Simulation summary

- amorphous HfO2 with 6.7 OH per nm², HfCl4 adsorbed on a full inhibitor layer of pivalic acid (bound by tBuCOOH + OH* → C5H9O2* + H2O; 3.3 per nm²), less one molecule per cell,, 1.19 nm² cell: r2SCAN+rVV10 (remark: one patch of a glass that a learned potential made) shortest Cl–Hf distance between the molecule and the surface (Cl in the molecule, Hf in the surface) 2.81 Å, shortest Hf–O distance between the molecule and the surface (Hf in the molecule, O in the surface) 2.10 Å, height of the precursor's Hf relative to the undisturbed layer's topmost non-H atom -2.9 Å, net molecular charge in the adsorbed state (Bader partitioning) -0.07 e